Compound  System  Method  Remark  Result
bare wurtzite ZnO(10-10)  etch step *OH + *OH → *O + H2O(g) (H2O forming from OH and a neighbouring OH; once the site has reacted with 2 HF), 1.34 nm² cell  HSE06-D3(BJ)//r2SCAN+rVV10  not checked against measurements; the initial surface may have a lower form  activation energy barrier 1.84 eV; transition-state energy relative to the adsorbed products 1.34 eV
NO adsorbed on Si-terminated HfSi(210) (axes b < c < a)  -  RPBE//rev-vdW-DF2  the same calculation in rev-vdW-DF2 missed its lab check on binding energies  Gibbs adsorption energy within the harmonic approximation at 200 °C and 10 Pa -1.25 eV; Gibbs adsorption energy within the harmonic approximation at 300 °C and 10 Pa -0.99 eV; Gibbs adsorption energy within the harmonic approximation at 400 °C and 10 Pa -0.73 eV